First-principles data

According to PET-OMat-S (machine-learned potential), NbAu2Ag (space group No. 123) has a GH of 40.65 GPa, a polycrystalline Young's modulus (Hill) of 110.8 GPa, an elastic stiffness coefficient c11 of 200.3 GPa, an elastic stiffness coefficient c12 of 87.67 GPa, an elastic stiffness coefficient c13 of 111.2 GPa and an elastic stiffness coefficient c33 of 188.2 GPa.